Task: estimate the r2SCAN result for tetragonal NiRhLaP2 (100) (P4/nmm, No. 129) (slab thickness = 10.2 Å).
Answer: surface energy γ 1.13 J/m²

Task: estimate the PET-OMat-S (machine-learned potential) result for rhombohedral potassium azide (11-20) (R-3m, No. 166) (slab thickness = 8.3 Å).
Answer: surface energy γ 0.16 J/m²

Q: What does AM05 give for the (100) surface of Zr2Ti4MoN7 (C2/m) (9.6 Å film) (remark: doubtful: it includes the strain energy of another functional's geometry)?
A: The surface energy γ is 2.17 J/m².

Q: What does PBEsol give for the (100) surface of In5PAs2Sb2 (Imm2) (4.4 Å film)?
A: The surface energy γ is 0.42 J/m².

Task: estimate the HISS result for tetragonal Mo4W5Nb (110) (P4/mmm, No. 123) (slab thickness = 6.7 Å) (remark: doubtful: it includes the strain energy of another functional's geometry).
Answer: surface energy γ 3.86 J/m²

Q: What does MEAM (force field) give for the (110) surface of FeCoNi3 (I4mm) (5.2 Å film)?
A: The surface energy γ is 2.05 J/m².

Q: What does r2SCAN give for the (10-10) surface of TaMnGe (P-62m) (11.1 Å film) (remark: doubtful)?
A: The surface energy γ is 2.25 J/m².

Q: What does r2SCAN give for orthorhombic AlZn2Rh3 (010) (Cmmm, No. 65) (slab thickness = 6.3 Å)?
A: The surface energy γ is 2.15 J/m².

Task: estimate the HSE06 result for orthorhombic Ga2BAs2Sb (100) (Imm2, No. 44) (slab thickness = 7.8 Å).
Answer: surface energy γ 0.70 J/m²

Q: What does mBEEF give for tetragonal NiZrHf2 (110) (P4/mmm, No. 123) (slab thickness = 4.5 Å) (remark: doubtful: it includes the strain energy of another functional's geometry)?
A: The surface energy γ is 1.58 J/m².

Task: estimate the PET-OMat-S+D3(BJ) (machine-learned potential) result for orthorhombic WYN3 (010) (Ama2, No. 40) (slab thickness = 21.7 Å).
Answer: surface energy γ 1.29 J/m²

Q: What does r2SCAN give for tetragonal Nb4BSi (101) (P4/mcc, No. 124) (slab thickness = 5.7 Å)?
A: The surface energy γ is 2.75 J/m².

Task: estimate the MACE-MPA-0 (machine-learned potential) result for monoclinic AlBi2ScO6 (010) (P21/c, No. 14) (slab thickness = 5.6 Å).
Answer: surface energy γ 0.57 J/m²

Q: What does PET-OMat-S (machine-learned potential) give for monoclinic Ni8Co3 (100) (C2/m, No. 12) (slab thickness = 11.3 Å)?
A: The surface energy γ is 2.56 J/m².

Task: estimate the HSE06 result for the (10-10) surface of Sc3As2S (P-3m1) (9.8 Å film) (remark: doubtful: it includes the strain energy of another functional's geometry).
Answer: surface energy γ 1.94 J/m²

Task: estimate the PBEsol result for cubic BiSnAu (110) (F-43m, No. 216) (slab thickness = 12.1 Å).
Answer: surface energy γ 0.53 J/m²